Computed values

At the r²SCAN level, Ni2Pd2Sn3 [Amm2] shows a formation enthalpy of -0.1 eV/atom.
According to PET-OMAD-S (machine-learned potential), zinc indium tin nitride (ZnInSnN₃) [Cc] has a formation enthalpy of 0.0 eV/atom.